1. H-doped Σ11 (332)[1-10] symmetric tilt grain boundary in bcc Mo, area per solute atom of 0.93 nm²: RPBE (remark: the same calculation in r2SCAN missed its lab check) minimum segregation energy over all sites, relative to an interstitial site in bulk Mo (negative if bound) -0.77 eV